Calculations on the gas-phase SnCl4 + Al(C2H5)3 ligand-exchange product complex before dissociation into Sn(C2H5)Cl3 and Al(C2H5)2Cl (spin-zero state) with ωB97X-D3(BJ) yield a d(Sn–Cl) for the bond broken by the reaction of 2.93 Å, a Mayer bond index of the Sn-Cl bond that the reaction cleaves of 0.29, a d(Al–C) for the bond broken by the reaction of 4.13 Å, a Mayer bond index of the Al-C bond that the reaction cleaves of 0.00, a r(Sn–C) for the bond made in the reaction of 2.11 Å and a Sn-C Mayer bond order (bond formed by the reaction) of 1.03. With ωB97X-D3(BJ), we obtain for gaseous SnCl2(NH2)2⁻ (doublet, anion of: diamidodichlorotin) a center-to-ligand Sn-Cl separation of 2.552 Å, a center-to-ligand Sn-N separation of 2.050 Å, a θ_Cl-Sn-Cl of 171 deg, a smallest Cl–Sn–N bond angle of 92 deg, a max. bond angle Cl-Sn-N of 93 deg and a θ_N-Sn-N of 109 deg. With PBE0-D3(BJ), we obtain for gaseous SnCl3(OSiH3) an interatomic distance between the central tin atom and the chlorine atom of the ligand of 2.289 Å, an interatomic distance between the central tin atom and the oxygen atom of the ligand of 1.920 Å, a q(Sn) of the central atom, IAO of 1.46 e and a QTAIM atomic charge q(Sn) at the central atom of 2.20 e. Calculations on the transition structure for forming SnCl3 and SiH3Cl from SnCl4 and SiH3 by gas-phase abstraction (doublet reaction channel) with ωB97X-D3(BJ) yield a breaking Sn–Cl bond length of 2.54 Å, a Mayer bond order of the breaking Sn–Cl bond of 0.58, a d(Si–Cl) of the forming bond of 2.51 Å and a forming-bond Si-Cl Mayer BO of 0.51. With ωB97X-D3(BJ), we obtain for vapor-phase SiH2 insertion into a bond of SnCl4 producing Sn(SiH2Cl)Cl3 a length of the first reactant's tin–chlorine bond undergoing reaction of 2.28 Å, a MBO of the reacting Sn–Cl bond in reactant 1 of 1.04 and a Hirshfeld atomic charge on tin in reactant 1 of 0.56 e. Calculations on gaseous SnCl3(NC4H8)⁺ (doublet, cation of: trichloro(pyrrolidino)tin) with ωB97X-D3(BJ) (remark: the ion is at best metastable) yield a center-to-ligand Sn-Cl separation of 2.251 Å, a distance between the tin and nitrogen atoms of 2.119 Å, a smallest Cl–Sn–Cl valence angle of 115 deg, a largest Cl–Sn–Cl bond angle of 116 deg, a smallest Cl–Sn–N bond angle of 102 deg and a max. bond angle Cl-Sn-N of 103 deg. With ωB97X-D3(BJ), we obtain for the transition state of the gas-phase ligand exchange SnCl4 + Al(CH3)3 → Sn(CH3)Cl3 + Al(CH3)2Cl (singlet path) a breaking Sn–Cl bond length of 2.34 Å, a Mayer bond order of the breaking Sn–Cl bond of 0.82, a breaking Al–C bond length of 2.00 Å, a Mayer bond order of the breaking Al–C bond of 0.88, a d(Sn–C) of the forming bond of 2.92 Å and a forming-bond Sn-C Mayer BO of 0.23. With ωB97X-D3(BJ), we obtain for the abstraction reaction SnCl4 + SiH3 → SnCl3 + SiH3Cl in the gas phase a length of the first reactant's tin–chlorine bond undergoing reaction of 2.28 Å, a MBO of the reacting Sn–Cl bond in reactant 1 of 1.04 and a Hirshfeld atomic charge on tin in reactant 1 of 0.56 e. With ωB97X-D3(BJ), we obtain for gaseous SnCl2(py)⁻ (doublet, anion of: dichloro(pyridine)tin) a center-to-ligand Sn-Cl separation of 2.450 Å, a distance between the tin and nitrogen atoms of 2.135 Å, a θ_Cl-Sn-Cl of 94 deg and a bond angle ∠(Cl–Sn–N) of 94 deg. Calculations on gaseous SnCl4(C2H4) with PBE0-D3(BJ) yield an interatomic distance between the central tin atom and the chlorine atom of the ligand of 2.290 Å, a shortest Sn–C bond distance between the central atom and a ligand of 3.814 Å, a longest Sn–C distance from central atom to ligand of 3.819 Å, a q(Sn) of the central atom, IAO of 1.30 e and a QTAIM atomic charge q(Sn) at the central atom of 2.08 e. With ωB97X-D3(BJ), we obtain for gaseous SnCl2(OH)2 (name: dichlorodihydroxotin) a center-to-ligand Sn-Cl separation of 2.290 Å, a center-to-ligand Sn-O separation of 1.928 Å, a θ_Cl-Sn-Cl of 109 deg, a smallest Cl–Sn–O bond angle of 108 deg, a max. bond angle Cl-Sn-O of 112 deg and a θ_O-Sn-O of 108 deg.